First-principles data

tetragonal Fe4RhGe (P4/mmm) | r²SCAN (remark: the magnetic order is undecided) | net magnetic moment μ: 0.00 μ_B/atom
BaIn2Te4 (Cccm) | r²SCAN | net magnetic moment μ: 0.00 μ_B/atom
rhombohedral BaSrO2 (R-3m) | r2SCAN+rVV10 | net magnetic moment μ: 0.00 μ_B/atom
MnAl3 (Pm-3m) | r²SCAN | net magnetic moment μ: 0.00 μ_B/atom
orthorhombic Sc4As3S (Cmmm) | r2SCAN+rVV10 | net magnetic moment μ: 0.00 μ_B/atom
orthorhombic SrNi3Ga2 (Cmmm) | r²SCAN | net magnetic moment μ: 0.00 μ_B/atom
trigonal ScRu3Al2 (P-3m1) | GGA-PBEsol | net magnetic moment μ: 0.00 μ_B/atom
tetragonal VRh4Pt4 (I4/mmm) | r²SCAN | net magnetic moment μ: 0.00 μ_B/atom
orthorhombic Zn2TiON2 (Cmc2_1) | r²SCAN | net magnetic moment μ: 0.00 μ_B/atom
tetragonal Th2SiS (I4_1/amd) | r²SCAN | net magnetic moment μ: 0.00 μ_B/atom
orthorhombic KTaWO6 (Ima2) | r²SCAN | net magnetic moment μ: 0.00 μ_B/atom
gamma-Na2BeF4 (Pnma) | r2SCAN+rVV10 | net magnetic moment μ: 0.00 μ_B/atom
inverse spinel Zn2SnO4 (Imma) | r2SCANh | net magnetic moment μ: 0.00 μ_B/atom
orthorhombic MgV3O7 (Pnma) | r2SCAN+U (remark: the magnetic order is undecided) | net magnetic moment μ: 0.00 μ_B/atom
cubic In3AlAs4 (P-43m) | r2SCAN+rVV10 | net magnetic moment μ: 0.00 μ_B/atom
CaAu5Cd (I-4m2) | r²SCAN | net magnetic moment μ: 0.00 μ_B/atom
tetragonal AgGa5Te8 (P-42m) | r2SCAN+rVV10 | net magnetic moment μ: 0.00 μ_B/atom
hexagonal Mn6Si2B (P-62m) | r²SCAN | net magnetic moment μ: 1.96 μ_B/atom
Rb2PtC2 (P-3m1) | r²SCAN | net magnetic moment μ: 0.00 μ_B/atom
orthorhombic CuGeAsS (Pmn2_1) | r²SCAN | net magnetic moment μ: 0.00 μ_B/atom
cubic Ti2WGa (Fm-3m) | r²SCAN | net magnetic moment μ: 0.00 μ_B/atom
tetragonal RhCu2Al7 (P4/mnc) | r²SCAN | net magnetic moment μ: 0.00 μ_B/atom
shandite-type Pd3Pb2S2 | r2SCAN+rVV10 | net magnetic moment μ: 0.00 μ_B/atom
hexagonal Cu2HfGa (P6_3/mmc) | GGA-PBEsol | net magnetic moment μ: 0.00 μ_B/atom
monoclinic As2Se3 | r2SCAN+rVV10 | net magnetic moment μ: 0.00 μ_B/atom
monoclinic Sc5NbN4 (C2/m) | r²SCAN | net magnetic moment μ: 0.00 μ_B/atom
monoclinic LuTiTaO6 (P2_1/c) | r²SCAN | net magnetic moment μ: 0.00 μ_B/atom
La2SnAs (Cmcm) | r2SCAN+rVV10 | net magnetic moment μ: 0.00 μ_B/atom
tetragonal GaSn2Bi (I-42d) | r²SCAN | net magnetic moment μ: 0.00 μ_B/atom
cubic Sc3TlN (Pm-3m) | r²SCAN | net magnetic moment μ: 0.00 μ_B/atom
Hf3Zr (P63/mmc) | r²SCAN | net magnetic moment μ: 0.00 μ_B/atom
rhombohedral MoB3 (R-3m) | r²SCAN | net magnetic moment μ: 0.00 μ_B/atom